## atomic N adsorbed on clean Ni(100), coverage 1.04 per nm²
vdW-DF2 results
shortest adsorbate–surface N–Ni distance: 1.88 Å